Calculated properties

Formula & Symmetry & Method & Result \\
\hline
Hf₂NbFe & P4/nmm & DFT-r2SCAN & density 11.49 g/cm^3; signed distance to the hull of all other phases (positive above) 113 meV atom⁻¹; cohesive energy Ec 5.94 eV/atom; density of states at the Fermi level 0.88 per eV per atom \\
Ba₂NiTe₃O₁₂ & R-3m & r²SCAN+U & density 5.81 g/cm^3; signed distance to the hull of all other phases (positive above) 52 meV atom⁻¹ \\
Ti₃V₁₀O₁₆ & P1 & r²SCAN+U & density 4.87 g/cm^3; signed distance to the hull of all other phases (positive above) 25 meV atom⁻¹ \\
Zn₂Ti₂O₅ & Cm & r²SCAN+U & density 4.69 g/cm^3; signed distance to the hull of all other phases (positive above) 59 meV atom⁻¹; density of states at the Fermi level 0.04 per eV per atom \\
SbBSeS₃ & P-1 & r²SCAN+rVV10 & density 3.50 g/cm^3; signed distance to the hull of all other phases (positive above) 42 meV atom⁻¹; cohesive energy Ec 3.82 eV/atom \\
CuBiSb₂ & P-3 & r²SCAN+rVV10 & density 7.89 g/cm^3; signed distance to the hull of all other phases (positive above) 49 meV atom⁻¹; cohesive energy Ec 3.03 eV/atom; density of states at the Fermi level 0.22 per eV per atom \\
Al₄Si₁₃O₃₂ & P1 & DFT-r2SCAN & density 2.40 g/cm^3; signed distance to the hull of all other phases (positive above) 90 meV atom⁻¹; cohesive energy Ec 6.36 eV/atom \\
BaGa4O7 & P-31c & DFT-r2SCAN & density 5.72 g/cm^3; cohesive energy Ec 5.09 eV/atom \\
Cr₂Mn₃H₅ & C2/m & DFT-r2SCAN & density 6.38 g/cm^3; signed distance to the hull of all other phases (positive above) 34 meV atom⁻¹; cohesive energy Ec 2.84 eV/atom; density of states at the Fermi level 0.21 per eV per atom \\
CoGa2Se3 & P-1 & r²SCAN+rVV10 & density 5.24 g/cm^3; signed distance to the hull of all other phases (positive above) 85 meV atom⁻¹; cohesive energy Ec 3.69 eV/atom; density of states at the Fermi level 0.08 per eV per atom \\
LaYGa₂O₆ & C2/c & DFT-r2SCAN & density 5.90 g/cm^3; cohesive energy Ec 6.06 eV/atom \\
Sc2SbS5 & P-1 & r²SCAN+rVV10 & density 3.30 g/cm^3; signed distance to the hull of all other phases (positive above) 115 meV atom⁻¹; cohesive energy Ec 4.69 eV/atom \\